According to transition-state theory on r2SCAN+rVV10 (no better than guessing on published processes), the initial uptake of Hf(NO3)4 after the inhibitor butanethiol (100 Pa; a layer with a one-molecule gap in each cell wherever it stays) on bare copper(111) versus amorphous SiO2, OH coverage 4.1 nm⁻² (precursor gas at 10 Pa) (remark: this method missed its lab check on sticking probabilities; first steps on ideal surfaces, not a film's selectivity; one patch of a glass that a learned potential made; the limits are for a further step that takes 1 s or no time; the slab has a lower form; this approach missed its lab check on selectivity; uptake on Cu(111) is rough) has a lower limit of log10 of the uptake-rate ratio Cu(111)/SiO2 at 150 °C of -13.9 and an upper limit of log10 of the uptake rate on Cu(111) over that on SiO2 at 150 °C of -12.1.